Calculated properties

Formula  System  Functional  Remark  Result
*CHNH2 → *NH2 + *CH on the Si-terminated (110) facet of Mo5Si3  -  harmonic transition-state theory on rev-vdW-DF2  this method missed its lab check on barriers  log10 k_fwd (s⁻¹) at 200 °C 6.5; log10 k_fwd (s⁻¹) at 300 °C 7.8; log10 k_fwd (s⁻¹) at 400 °C 8.7; log10 of the reverse rate constant in s⁻¹ at 300 °C, per site at unit coverages -2.5
a Ge vacancy near the interface of pseudomorphic Ge on Si(001)  2.2 Å into the Ge from interface 1, at a site bonded to 4 Ge  TASK  one site in one model; the same calculation in HSE06 missed its lab check  -1/-2 trap level above the germanium valence band edge 0.24 eV
HfF4 in the amorphous phase  ligand transfer F* + SiCl3(CH3) → Cl* + SiFCl2(CH3), which hands Cl to a top Hf atom (originally bonded to 6 F), surface unit cell of 1.39 nm²  ωB97M-V//r2SCAN+rVV10  not checked against measurements; one site of one small amorphous model  adsorption energy before reaction (negative if bound) -0.63 eV; reaction energy ΔE = E(separated products) − E(separated reactants) -0.33 eV; reaction energy from the separated reactants to the adsorbed products, before desorption -0.95 eV; product desorption energy 0.62 eV
polar orthorhombic Hf0.5Zr0.5O2 (space group Pca2_1) with 12.5% of the cations replaced by Sc and 6.25% by W  mechanically free, single Hf13Zr13Sc4W2O64 SQS, monodomain, long axis as 1, polarization as 3, sign of P taken from the fluorite reference  hybrid DFT (HSE06)  not checked against measurements  d33 -2.4 pm/V; d31 -8.8 pm/V; d32 -1.9 pm/V; d15 -8.1 pm/V; d24 4.8 pm/V; d33,f with in-plane substrate clamping, along c -4.57 pm/V
amorphous HfO2 film on amorphous In3GaZn2O8  O atom (bonded to 3 Hf at 1.99 to 2.61 Å and 1 Ag at 2.35 Å; bonded to the added Ag; 1.2 Å into the amorphous HfO2 from the interface) at interstitial Ag (charge +1; 0.5 Å into the amorphous In3GaZn2O8 from the interface) in a stack  r2SCAN ΔSCF on HSE06 geometries  atoms' shifts narrowly missed their lab check; one small model of the interface; includes a wider rearrangement of the stack; atoms move off their sites  ΔE_B(O 1s) referenced to the average line position inside the a-HfO2 layer without the defect 0.15 eV
monoclinic (P21/c) ZrO2 with Sn on 6.25% of the cation sites  clamped to the polar phase's (111) plane at -2% biaxial strain, in its own lowest orientation, one quasi-random Zr30Sn2O64 cell  DFT (r2SCAN)  not checked against measurements; the monoclinic phase is strongly distorted  shortest pseudocubic lattice parameter 5.073 Å; intermediate edge length of the pseudocubic cell 5.183 Å; max(a_pc, b_pc, c_pc) 5.389 Å
P adsorbed on W(100)  P at its most stable site, 1.2 atoms/nm²  rev-vdW-DF2  -  perpendicular height of phosphorus measured from the outermost atoms of the clean surface 1.10 Å; shortest d(P–W) 2.51 Å; net Bader charge of P -0.93 e
ZnO (hexagonal, P63mc) with 6.25% P occupancy on the Zn site (2.6×10²¹ cm⁻³)  periodic array of neutral dopants, undoped r2SCAN lattice, site symmetry m, no SOC  TASK on r2SCAN geometries  the same calculation in HSE06 missed its lab check; the Fermi level is uncertain  Fermi level relative to the valence band maximum 3.749 eV; optical band gap widening 1.918 eV